According to HLE17, C6H8As2 in P2_1/c has a me* of 0.51 m_0. At the PBEsol level, vacancy-ordered double perovskite Cs2TeBr6 in Fm-3m shows a me* of 0.39 m_0. According to PBEsol, BaNb2O6 in Pmma (remark: doubtful: the result may have an error that comes from the set-up or the analysis) has a me* of 0.62 m_0. At the MVS level, K2HgSiTe4 in I-42m (uniaxial strain ∥ [001]: +1.5%, transverse dimensions constant) shows a me* of 0.39 m_0. At the SCAN level, AlHf2NbO8 in I-4m2 shows a me* of 1.18 m_0. According to EV93, Mg2SnSiN4 in I-42m (under 1.5 GPa pressure) has a me* of 0.26 m_0. At the PBEsol level, Cd2Be2SSe3 in P3m1 shows a me* of 0.16 m_0. At the LDA level, C14H24Ge2 in C2/m (remark: doubtful) shows a me* of 2.52 m_0. At the r2SCAN+D3(BJ) level, C6H6Br2As2O in P-1 shows a me* of 2.16 m_0. At the r2SCAN+D3(BJ) level, C4H4TlI3N2 in P-1 (under 2 GPa pressure) (remark: doubtful) shows a me* of 1.12 m_0. At the r2SCAN level, AlAsO4 in C222_1 (-2% biaxial strain parallel to (001)) shows a me* of 0.53 m_0. At the WC level, Sc4In3N7 in I4/mmm (under 12 GPa pressure) (remark: doubtful: the gap is so narrow that the bands may be inverted) shows a me* of 0.27 m_0.